First-principles data

BiNi2ScO6 (R3) | r²SCAN+U | volume: 11.4 Å³ per atom
Rh2O3(II)-type Cr2O3, double counting: following, bands: r2scan, kelvin: 600, wavelength: 633 | r²SCAN+DMFT at 600 K with no U on the anions | gap of the paramagnet in DMFT's optics: 2.0 eV | reflectance at 633 nm by DMFT: 26 % | absorption coefficient at 633 nm by DMFT: 0.0 per μm | photon energy at which an insulator's absorption reaches 5 per μm by DMFT: 2.1 eV | solar absorptance of an insulator's 200 nm film by DMFT: 32 %; vs lab value: Cr2O3 (eskolaite, R-3c): band gap = 3.5 eV
BS (C2/m) | r2SCAN | shear modulus: 49 GPa | Young's modulus: 118 GPa
LiY2MgSn2Bi2 (P-4m2) | r²SCAN+rVV10 | magnetic moment: 0.00 μB per atom
BeAl2O4 (Fd-3m), temperature: 300 | Boltzmann equation in PET-MAD, on a structure that the potential relaxed and DFT didn't | mean lattice thermal conductivity at 300 K by the Boltzmann equation in a learned potential: 41.64 W/(m K) | lattice thermal conductivity in its best direction at 300 K by the Boltzmann equation in a learned potential: 41.64 W/(m K) | lattice thermal conductivity in its worst direction at 300 K by the Boltzmann equation in a learned potential: 41.64 W/(m K) | ratio of the best direction's lattice thermal conductivity to the worst's at 300 K by the Boltzmann equation in a learned potential: 1.00 | mean lattice thermal conductivity with one isotope of each element at 300 K by the Boltzmann equation in a learned potential: 41.74 W/(m K) | mean width of the phonons, as a share of their frequency, at 300 K by the Boltzmann equation in a learned potential: 0.49 %; vs lab value: BeAl2O4 (Pnma): thermal conductivity = 23 W/(m K) (single crystal, undoped)
FeCoBe8AlSi (R3m) | r2SCAN | magnetic moment: 0.00 μB per atom
MnCo2B4 (Immm) | r²SCAN, Reuss's bound at 300 K | Reuss bulk modulus at 300 K by r2SCAN: 247.5 GPa
HgZn3Te4 (I-42m) | r²SCAN+rVV10 | magnetic moment: 0.00 μB per atom
PdCu6Zn (Fm-3m), spin-orbit: if heavy | r2SCAN | phonon-limited resistivity at 300 K along the best direction in r2SCAN, with any correction for spin-orbit coupling: 5.43 μΩ cm | ratio of the highest to the lowest resistivity by direction in r2SCAN, with any correction for spin-orbit coupling: 1.00 | phonon-limited resistivity at 77 K by Ziman's formula in r2SCAN, with any correction for spin-orbit coupling: 0.87 μΩ cm | rise of the phonon-limited resistivity with temperature at 300 K in r2SCAN, with any correction for spin-orbit coupling: 0.360 % per K | Drude lifetime of the electrons at 300 K in r2SCAN, with any correction for spin-orbit coupling: 26.6 fs | plasma energy in r2SCAN, with any correction for spin-orbit coupling: 5.83 eV
Sc2ZrS5 (C2/m) | a learned potential, at 300 K with vibrations, on a structure that the potential relaxed and DFT didn't | volume at 300 K with vibrations by a learned potential: 22.11 Å³ per atom
BiInSnGeTe6 (P-3), temperature: 900, bands: hse06, carriers: electrons, doping: 19 | r²SCAN's bands fitted to HSE06's (with spin-orbit coupling) | band gap of the bands used, in HSE06 with spin-orbit coupling: 0.85 eV
CsAlSeS (P21/c) | r2SCAN | volume: 33.1 Å³ per atom